Computed values

Within r2SCAN, a Ga atom (with a share of the trapped electrons; neighbours O at 1.85, 2.00 and 2.00 Å; nearest metal Ga at 2.47 Å; 1.76 Å from the defect) at an O vacancy with one H 3.5 Å away (charge -1; as H on metal; the missing O was bonded to 2 Ga and 1 Zn; the metals nearest to the vacant site are Ga at 1.3 Å, Ga at 1.8 Å, Zn at 2.1 Å, Ga at 3.2 Å and Ga at 3.5 Å) in amorphous ternary oxide containing gallium and zinc in a mole ratio of 2 to 1 (remark: such values missed their lab check; a learned potential made the glass; metals trap two of the electrons; the sign means little, as η is near 1) is found to have a gallium-71 quadrupolar coupling C_Q of -25.6 MHz and an EFG tensor asymmetry of 0.95.

A Ga atom (bonded to 4 O; 3.57 Å from the defect) at an O vacancy (charge 0; the missing O was bonded to 3 Ga; nearest metals Ga at 1.5 Å, Ga at 1.6 Å, Ga at 2.2 Å, Ga at 3.1 Å and Zn at 3.5 Å) in amorphous ternary oxide containing gallium and zinc in a mole ratio of 5 to 1 was studied in HSE06 on r2SCAN geometries (remark: such values missed their lab check; a learned potential made the glass), where its gallium-71 quadrupolar coupling C_Q equals -17.0 MHz.

A Ga atom (bonded to 5 O at 1.85 to 2.26 Å) in amorphous indium gallium zinc oxide with an atomic ratio of In:Ga:Zn = 1:4:1 (pristine, quenched model 3) was studied in HSE06 on r2SCAN geometries (remark: such values missed their lab check; a learned potential made the glass), where its gallium-71 quadrupolar coupling C_Q equals -18.6 MHz.

A Ga atom (with a share of the trapped electrons; neighbours O at 1.89, 1.91 and 1.92 Å; nearest metal Ga at 2.44 Å; 4.76 Å from the defect) at interstitial H (charge -1; as a hydroxyl; nearest metals Ga at 2.2 Å, In at 2.6 Å, Ga at 2.8 Å, Ga at 2.8 Å and Ga at 3.1 Å) in amorphous ternary oxide containing indium and gallium in a mole ratio of 1 to 5 was studied in HSE06 on r2SCAN geometries (remark: such values missed their lab check; a learned potential made the glass; metals trap two of the electrons, and in HSE06 such forms are almost never as stable as charge +1; includes a lasting rearrangement of the glass), where its gallium-71 quadrupolar coupling C_Q equals -30.8 MHz and its EFG tensor asymmetry equals 0.16.